Calculated properties

Task: estimate the PET-OMAD-S (machine-learned potential) result for chalcopyrite GaAlP2.
Answer: volume per atom 20.3 Å³ per atom